We ran GGA-PBE on In4Ga2Al2Sb3As5 (Cm) and found that its energy of mixing from In2GaAlSb4 and In2GaAlAs4 in the R3m structure is 14.46 meV/atom.